1. Cd2GeTe4 (space group I-4): HSE06+D3 net magnetic moment 0.0 μB per atom
2. ScTa3 (space group C2/m, monoclinic): r2SCAN (remark: the magnetic order is undecided) net magnetic moment 0.2 μB per atom
3. Zr5O3 (space group P-3c1, trigonal): r2SCAN net magnetic moment 0.0 μB per atom
4. CsAgI2 (space group Cmc21, orthorhombic): r2SCAN net magnetic moment 0.0 μB per atom
5. MnFe2TcO6 (space group R3, rhombohedral): r2SCAN+U net magnetic moment 0.2 μB per atom
6. MgSnSe (space group P3m1, trigonal): r2SCAN+rVV10 net magnetic moment 0.0 μB per atom
7. Sr5Ti5O13 (space group P-1, triclinic): r2SCAN+U net magnetic moment 0.0 μB per atom
8. potassium manganate (K2MnO4) (space group Pnma, orthorhombic): r2SCAN+U (remark: the magnetic order is undecided) net magnetic moment 0.1 μB per atom
9. TiNbCrMnNi (space group P4/nmm): r2SCAN net magnetic moment 0.0 μB per atom
10. VOSe (space group P1, triclinic): r2SCAN+rVV10 (remark: the magnetic order is undecided) net magnetic moment 0.3 μB per atom
11. Fe2Co (space group P-3m1, trigonal): r2SCAN net magnetic moment 2.4 μB per atom
12. AgZn2BSe4 (space group I-42m): r2SCAN+rVV10 net magnetic moment 0.0 μB per atom
13. platinum carbide (PtC) (space group R-3m, rhombohedral): r2SCAN+rVV10 net magnetic moment 0.0 μB per atom
14. Li2MnGeO4 (space group Pmn21, orthorhombic): r2SCAN+U net magnetic moment 0.0 μB per atom
15. YBiIrO5 (space group Pnma): r2SCAN+rVV10 (remark: the magnetic order is undecided) net magnetic moment 0.0 μB per atom
16. GaSn3As5 (space group P222, orthorhombic): r2SCAN+rVV10 net magnetic moment 0.0 μB per atom
17. calcium metavanadate (CaV2O6) (space group Pbcn, orthorhombic): r2SCAN+rVV10 net magnetic moment 0.0 μB per atom
18. RhHfO2(BO3) (space group Cc, monoclinic): r2SCAN net magnetic moment 0.0 μB per atom
19. Co4Mn4Al3SiP4N16 (space group P-4): r2SCAN net magnetic moment 0.3 μB per atom
20. ZrAsP (space group Pnma, orthorhombic): r2SCAN+rVV10 net magnetic moment 0.0 μB per atom
21. VRh2Ir (space group Cmcm, orthorhombic): r2SCAN net magnetic moment 0.0 μB per atom
22. Ce2Co3P2N2 (space group Cmcm, orthorhombic): r2SCAN+rVV10 (remark: the magnetic order is undecided) net magnetic moment 0.4 μB per atom
23. CuAuGe (space group F-43m, cubic): r2SCAN net magnetic moment 0.0 μB per atom
24. Li2SrF4 (space group I-4): r2SCAN+rVV10 net magnetic moment 0.0 μB per atom
25. YBiSnO6 (space group P-31c, trigonal): r2SCAN+rVV10 net magnetic moment 0.0 μB per atom
26. FrRbPa2Te6 (space group Fm-3m, cubic): r2SCAN+rVV10 net magnetic moment 0.0 μB per atom
27. Cu3O2(BO3) (space group P21/c, monoclinic): r2SCAN net magnetic moment 0.0 μB per atom
28. Zn3O2S (space group P1, triclinic): r2SCAN+rVV10 net magnetic moment 0.0 μB per atom
29. Ta2MoO7 (space group C2/c, monoclinic): r2SCAN+U (remark: the magnetic order is undecided) net magnetic moment 0.2 μB per atom
30. NiSn2Te3 (space group P-3m1, trigonal): r2SCAN+rVV10 net magnetic moment 0.0 μB per atom
31. NbP (space group P-6m2): r2SCAN net magnetic moment 0.0 μB per atom
32. La2S5 (space group P42/mnm, tetragonal): r2SCAN+rVV10 net magnetic moment 0.0 μB per atom